* FeNbTe2 (space group Pmna): r²SCAN+rVV10 theoretical band gap Eg 0.00 eV
* BeWO4 (space group F-43m): DFT-r2SCAN theoretical band gap Eg 5.22 eV
* CMg19N9S2Sb (space group P6_3/mmc): DFT-r2SCAN theoretical band gap Eg 0.70 eV
* Na4CdOF4 (space group P4/nmm): GW (G0W0@HSE06) theoretical band gap Eg 3.03 eV